Simulation summary

According to PBEsol, CaTi₄Sn₃O₁₂ in #2 has a volumetric mass density of 4.56 g/cc.

At the PBEsol level, CsSe₄S₅ in #2 shows a modulus of rigidity of 7 GPa and an elastic modulus of 18 GPa.

According to r2SCAN, La₅Tl₃ in #140 has a volumetric mass density of 8.15 g/cc, a decomposition energy ΔE_d (compound minus competing phases) of -30 meV atom⁻¹, a crystal binding energy relative to isolated atoms of 3.72 eV/atom and a DOS at the Fermi level of 0.72 per eV per atom.

According to r2SCAN, ordered Sn₀.₅Si₀.₅O₂ in #9 has a net magnetic moment μ of 0.00 μ_B/atom.

According to r²SCAN+rVV10, RhPSe in #198 has a net magnetic moment μ of 0.00 μ_B/atom.

According to r2SCAN, RaMo₆O₁₂ (100) in #87 has a molecular H₂ adsorption energy (DFT, r2SCAN) of -0.28 eV.

At the r2SCAN level, ordered Sc₀.₅Ga₀.₅N in #33 shows a formation energy per atom of -1.23 eV/atom.

According to r²SCAN+rVV10, Bi2Ge3Te6 in R-3m has a formation energy per atom of -0.13 eV/atom. When it is measured, the formation enthalpy is -234 kJ/mol.